According to rev-vdW-DF2, Ti3PtS4Te4 (space group P2/m, #10) has an average volume per atom of 23.3 Å³/atom. At the DFT-PBEsol level, Co4Ni2Pd3 (space group Immm, #71) shows a density of states within about 0.2 eV of the Fermi energy of 0.822 states/eV per atom, a spin polarization near EF of -65.35 % and a maximum atom-resolved spin moment of 1.843 μ_B. At the r2SCAN0 level, SiO2 (space group Ama2) (at 8 GPa) shows a calculated electronic band gap of 9.31 eV. Experimentally, SiO2 (amorphous, fused silica) at ambient pressure has a band gap of 9.0 eV (298 K). According to PET-OMAD-S+D3(BJ) (machine-learned potential), PbHg2ZnTe4 (space group R3m, #160) has a formation energy of -0.07 eV per atom. According to DFT-PBEsol, Sr3Au2Sn3Pb (space group P1, #1) (P1-type order, 50% pairs of dissimilar atoms) has a density of states within about 0.4 eV of the Fermi energy of 0.407 states/eV per atom and an energy difference ΔE with respect to the Cm arrangement having 33% dissimilar-atom pairs of -5.306 meV/atom. According to MS-PBEl, TiAl3-type VPt3 has a density of states within about 0.2 eV of the Fermi energy of 0.795 states/eV per atom, an average electron speed at the Fermi level of 3.809 10⁵ m/s, a spin polarization near EF of 34.86 % and a maximum atom-resolved spin moment of 1.112 μ_B. When VPt3 (phase not stated) is measured, the ordered moment is 1 μB (for V, 1.7 K, atomically ordered). At the DFT-PBEsol level, wurtzite CuH (-2.4% isotropic strain within the (0001) plane) shows a ΔE vs. the undeformed cell of 4.596 meV/atom and a mean in-plane stress σ∥ (positive = tensile) of -3.861 GPa. According to PET-MAD-S 1.6 (machine-learned potential), CuTlSeS (space group P-4, #81) has a G_Hill of 20.76 GPa, a Hill Young's modulus EH of 56.01 GPa, a C11 of 76.45 GPa, a C12 of 54.64 GPa, a C13 of 54.35 GPa and a C33 of 76.10 GPa. At the DD-RSH-CAM level, C5H5FIN (space group P21/m, #11) shows a calculated electronic band gap of 4.71 eV. According to HSE12s, SnTaVS6 (space group P312, #149) has a total magnetic moment per atom of 0.22 Bohr magnetons per atom. According to DFT (LDA), C14H8Fe2N6O4S4 (space group P-1, #2) has a maximum atom-resolved spin moment of 1.647 μ_B. According to r2SCAN-L, C2H2N2O (space group Pnma, #62) (remark: doubtful) has an electron effective mass m* of 4.94 m0. According to rMS-RPBEl, RbKMg2BiSb (space group Aem2, #39) (remark: doubtful: it includes the strain energy of another functional's geometry) has an energy relative to the ordered Imm2 structure of -0.254 meV/atom. According to M08-HX, Sr2TeSe2 (space group I4/mmm, #139) (under 2 GPa) has a calculated lowest direct band-gap energy E_dir of 4.509 eV. According to DFT-r2SCAN, Ag2YGaGeO6 (space group C2, #5) (under 6 GPa) has a calculated lowest direct band-gap energy E_dir of 1.896 eV. According to v2-sregTM, CoRu2Sb (space group Fm-3m, #225) (+3% isotropic strain within the (111) plane) has a total magnetic moment per atom of 0.52 Bohr magnetons per atom. According to DFT-r2SCAN, YbSb2O4I (space group P4/mmm) (remark: doubtful: two programs disagree under PBEsol) has a density of states within about 0.2 eV of the Fermi energy of 0.309 states/eV per atom. At the DFT-PBEsol level, TiPt2Al (space group P4/mmm) shows an average volume per atom of 14.6 Å³/atom. At the DFT (LDA) level, C14H4S12 (space group P-1, #2) shows an electron effective mass m* of 2.25 m0. According to DFT-HSE06, Ni3CoSn3 (space group Cm) has a total magnetic moment per atom of 0.29 Bohr magnetons per atom. According to DFT-r2SCAN, MnPt2Al (space group Cmmm) (+2% biaxial strain in the (010) plane) (remark: not the ground state) has a mean in-plane stress σ∥ (positive = tensile) of 3.341 GPa. At the DFT-r2SCAN level, RbCuInF6 (space group P312, #149) shows a formation energy of -2.51 eV per atom. At the DFT-r2SCAN level, a 2D sheet of WMoS3Se (+2% in-plane uniaxial strain perpendicular to the shortest lattice vector) (remark: doubtful) shows an E_vac − E_CBM of 4.50 eV. At the r2SCAN+D3(BJ) level, CuSn3Zn2O6 (space group Cmm2, #35) shows an average volume per atom of 17.0 Å³/atom.